Fm-3m SrF2(110) on Pm-3m CsPbCl3(110) by r2SCAN+rVV10 with HSE06 band edges -> valence band lineup (film measured from the substrate) -4.70 eV, conduction band lineup (film measured from the substrate) 2.82 eV
hexagonal WC (10-10)/cubic BaSnO3 (100) by r2SCAN+rVV10 (remark: this method failed a lab check: work of separation) -> interface separation energy 1.97 J/m^2
Fm-3m ScSb(100) on Fm-3m CaO(100) by r2SCAN+rVV10 (remark: this method failed a lab check: work of separation) -> interface separation energy 0.704 J/m^2
hexagonal AlN (10-10)/marcasite-type OsSb2 (010) by r2SCAN+rVV10 -> interface separation energy 1.18 J/m^2, minimum distance across the interface d_min 2.10 Å, interface dipole -0.384 eV
rhombohedral RbDyS2 (0001)/t-ZrO2 (101) by r2SCAN+rVV10 -> interface separation energy 0.185 J/m^2, minimum distance across the interface d_min 3.04 Å, interface dipole -0.742 eV
cubic NaCl (100)/mullite-type Bi2Al4O9 (010), fit 3 by r2SCAN+rVV10 -> interface separation energy 0.195 J/m^2, minimum distance across the interface d_min 2.37 Å, interface dipole 1.02 eV
I41/a CaZnF4(001) on Pmc21 AlGaN2(100) [wurtzite (11-20)] by r2SCAN+rVV10 -> interface separation energy 2.86 J/m^2, minimum distance across the interface d_min 1.77 Å, interface dipole 0.228 eV
Ni (001) coating on ZnGa2O4 (001) (spinel structure) by r2SCAN+rVV10 (remark: this method failed a lab check: a work of adhesion's change between two substrates) -> work of interfacial separation per unit area 1.62 J/m^2, work of adhesion (lesser of the work of separation and twice the metal surface energy) 1.62 J/m^2, Young contact angle θ_Y 116 degrees
orthorhombic CaTiO3 (010)/cubic GaP (100) heterointerface, fit 2 by r2SCAN+rVV10 with HSE06 band edges -> valence band lineup (film measured from the substrate) -2.67 eV, conduction band lineup (film measured from the substrate) -0.956 eV
ZnO/Mg0.25Cd0.1875Zn0.5625O on ZnO(10−10) by HSE06 + spin-orbit coupling (remark: this method failed a lab check: barrier for holes) -> valence band lineup (first layer measured from the second layer) 0.201 eV
rhombohedral Al2O3 (0001)/rhombohedral NaBiO3 (0001) by r2SCAN+rVV10 -> interface separation energy 1.21 J/m^2, minimum distance across the interface d_min 1.91 Å, interface dipole 2.34 eV
Fm-3m CaO(100) on Pmmn CrSBr(001) by r2SCAN+rVV10 -> interface separation energy 0.292 J/m^2, minimum distance across the interface d_min 3.27 Å, interface dipole -1.05 eV
cubic LiZn (110)/rhombohedral InF3 (10-14) by r2SCAN+rVV10 -> minimum distance across the interface d_min 1.80 Å, interface dipole -0.817 eV
Zr2Si (I4/mcm) by r²SCAN -> crystal density 6.01 g/cm3, E_hull (compound itself excluded from the hull) -46 meV/atom, energy of cohesion 6.18 eV/atom, density of states at the Fermi level 0.44 per eV per atom [experimental value: density = 5.99 g/cm³]
cubic GaP (110)/hexagonal CuAlO2 (10-10) heterointerface by r2SCAN+rVV10 with HSE06 band edges -> valence band lineup (film measured from the substrate) 0.825 eV, conduction band lineup (film measured from the substrate) -0.466 eV
rhombohedral Al2O3 (0001)/rhombohedral RbNdS2 (10-14) heterointerface, fit 2 by r2SCAN+rVV10 with HSE06 band edges (remark: 4f levels left out) -> valence band lineup (film measured from the substrate) -2.44 eV, conduction band lineup (film measured from the substrate) 2.68 eV
α-FeSi2 on BP(110) by r²SCAN -> interface energy 1.10 J/m^2
face-centered cubic Al (100) contact to tetragonal AgLaOS (001), fit 4 by r2SCAN+rVV10 with HSE06 band edges (remark: this method failed a lab check: a barrier's change between two metals on one substrate) -> electron Schottky barrier 1.65 eV, hole Schottky barrier 0.748 eV
cubic ZnTe (110)/orthorhombic BaCeO3 (001) heterointerface by r2SCAN+rVV10 with HSE06 band edges -> valence band lineup (film measured from the substrate) 2.25 eV, conduction band lineup (film measured from the substrate) 0.385 eV
P63mc AlN(11-20) on R-3c TeO3(01-12), fit 2 by r2SCAN+rVV10 with HSE06 band edges -> valence band lineup (film measured from the substrate) 1.52 eV, conduction band lineup (film measured from the substrate) 4.02 eV
cubic NaCl (100)/monoclinic Ga2Se3 (010) heterointerface, fit 2 by r2SCAN+rVV10 with HSE06 band edges -> valence band lineup (film measured from the substrate) -2.80 eV, conduction band lineup (film measured from the substrate) 1.83 eV
P42/mnm MgF2(100) on Cmcm CaPtO3(010) by r2SCAN+rVV10 -> interface separation energy 1.23 J/m^2, minimum distance across the interface d_min 2.00 Å, interface dipole -0.222 eV
Pnma Li3PO4(101) on P4/nmm BaHfN2(001) by r2SCAN+rVV10 -> interface separation energy 0.926 J/m^2, minimum distance across the interface d_min 1.91 Å, interface dipole 0.549 eV
junction between Ga0.875Al0.125As and Ga0.75Al0.25As (substrate: GaAs(001)) by HSE06 + spin-orbit coupling -> conduction band lineup (second layer measured from the first layer) 0.111 eV, valence band lineup (first layer measured from the second layer) 0.0737 eV, computed band gap of the first layer 1.44 eV, computed band gap of the second layer 1.62 eV